Simulation summary

Crystal & Symmetry & Case & Functional & Remark & Result \\
\hline
La2AgBi & P4/mmm & - & MS0 & - & N(E) within ~0.4 eV of E_F 0.829 states/eV per atom \\
FeCo3Si4 & #146 & As-for-Si substitution (next to 6 Co, 1 Fe and 6 Si), 1 in 16 & LDA & - & N(E) within ~0.4 eV of E_F 0.678 states/eV per atom; cell spin magnetic moment 0.002 μ_B; largest on-site spin moment 0.000 μ_B; spin polarisation of the electronic states near the Fermi level -14.19 % \\
V2CS & P63/mmc & Zr substituting for V, 1 in 16 & r²SCAN & - & N(E) within ~0.4 eV of E_F 0.651 states/eV per atom \\
RhCo & #156 & - & vdW-DF-cx & - & N(E) within ~0.4 eV of E_F 1.334 states/eV per atom; spin polarisation of the electronic states near the Fermi level -12.39 %; largest on-site spin moment 1.766 μ_B \\
SrScP & #129 & S-for-P substitution, 1 in 8 & r2SCAN+rVV10 & - & N(E) within ~0.4 eV of E_F 0.753 states/eV per atom \\
Ba3Ti2O6 & #139 & Cd-for-Ti substitution, 1 in 6 & HSE06 & doubtful: the average over energy may be far from the value at the Fermi level itself, and can even change the other way & N(E) within ~0.4 eV of E_F 0.125 states/eV per atom \\
Sc5GeSeS4 & #12 & - & PBEsol & - & N(E) within ~0.4 eV of E_F 0.213 states/eV per atom; Hill-averaged shear modulus G_H 55.41 GPa; Young's modulus E in the Hill approximation 135.5 GPa; highest Γ-point phonon frequency of the simulation cell 312.8 cm^-1; excess enthalpy over a mechanical mixture of C2/m Sc5GeSe5 and C2/m Sc5GeS5 -0.647 meV/atom; Voigt-Reuss-Hill Poisson ratio ν_VRH 0.222 \\
Sc4PdGa3 & #123 & neutral Sc antisite on the Ga site (site 2 of 2), 32-atom cell & TM & - & N(E) within ~0.4 eV of E_F 0.732 states/eV per atom \\
RhPtPdSn & #47 & neutral Pd antisite on the Pt site, 32-atom cell & BLYP & - & N(E) within ~0.4 eV of E_F 0.805 states/eV per atom \\
RhGaSb & #216 & neutral Ga antisite on the Sb site, 24-atom cell & OFR2 & - & N(E) within ~0.4 eV of E_F 0.459 states/eV per atom \\
Ca5Pb3 & #193 & - & vdW-DF3-opt2 & - & N(E) within ~0.4 eV of E_F 0.699 states/eV per atom \\
Sr3Zn3SiGe2 & R32 & - & HSE06 & - & N(E) within ~0.4 eV of E_F 0.243 states/eV per atom; Hill-averaged shear modulus G_H 36.99 GPa; Young's modulus E in the Hill approximation 88.73 GPa; highest Γ-point phonon frequency of the simulation cell 299.0 cm^-1; excess enthalpy over a mechanical mixture of P-6m2 SrZnSi and P-6m2 SrZnGe -0.095 meV/atom; Voigt-Reuss-Hill Poisson ratio ν_VRH 0.199 \\